Computed values

CrFeBe4 [No. 216] | DFT-r2SCAN | magnetic moment 0.0 Bohr magnetons per atom
ordered K0.25Na0.75Cl [No. 221] | r²SCAN+rVV10 | magnetic moment 0.0 Bohr magnetons per atom
Na2CuTaSe4 [P-42m] | DFT-r2SCAN | magnetic moment 0.0 Bohr magnetons per atom
Cs4PtCN2 [No. 12] | DFT-r2SCAN | magnetic moment 0.0 Bohr magnetons per atom
CsTi2Te3 [No. 63] | DFT-r2SCAN | magnetic moment 0.2 Bohr magnetons per atom
HfTaSe [No. 129] | r²SCAN+rVV10 | magnetic moment 0.0 Bohr magnetons per atom
RbSrOsO4 [P4/nmm] | DFT-r2SCAN | magnetic moment 0.0 Bohr magnetons per atom
Na6BiH2Br [Fm-3m] | r²SCAN+rVV10 | magnetic moment 0.0 Bohr magnetons per atom
Cs2KLaP2 [No. 72] | DFT-r2SCAN | magnetic moment 0.0 Bohr magnetons per atom
TmAg4Zn [No. 160] | DFT-r2SCAN (remark: 4f moments left out) | magnetic moment 0.0 Bohr magnetons per atom
rhombohedral BiFeO3 [No. 161] | r²SCAN+rVV10 | magnetic moment 0.0 Bohr magnetons per atom; vs experiment: BiFeO3 (perovskite): saturation moment per atom 0.01 μB (in a saturating field, 5 K, weak ferromagnetism of canted antiferromagnet, epitaxial film, SQUID magnetometry)
SrHf3O6F2 [No. 13] | r²SCAN+rVV10 | magnetic moment 0.0 Bohr magnetons per atom
Pa2O4S [No. 65] | DFT-r2SCAN | magnetic moment 0.0 Bohr magnetons per atom
KBeAuS2 [No. 67] | HSEsol | magnetic moment 0.0 Bohr magnetons per atom
Cu2Zn2Al4Te9 [No. 1] | r²SCAN+rVV10 | magnetic moment 0.0 Bohr magnetons per atom
GdAgAl [No. 189] | DFT-r2SCAN | magnetic moment 2.6 Bohr magnetons per atom
SnO [Pbcm] | DFT-PBE | magnetic moment 0.0 Bohr magnetons per atom
ordered LaAlSe0.5S2.5 [No. 26] | DFT-PBE | magnetic moment 0.0 Bohr magnetons per atom
ordered K2.75Li0.25MnO4 [No. 121] | r²SCAN+U (remark: the magnetic order is undecided) | magnetic moment 0.0 Bohr magnetons per atom
CaBe2As2 [No. 164] | DFT-PBE | magnetic moment 0.0 Bohr magnetons per atom
Ni3Al2 [No. 166] | DFT-r2SCAN | magnetic moment 0.0 Bohr magnetons per atom
Tl3AlF6 [No. 148] | r²SCAN+rVV10 | magnetic moment 0.0 Bohr magnetons per atom
HgAl2O4 [No. 19] | DFT-r2SCAN | magnetic moment 0.0 Bohr magnetons per atom
Ti6PdAg2 [No. 139] | DFT-r2SCAN | magnetic moment 0.0 Bohr magnetons per atom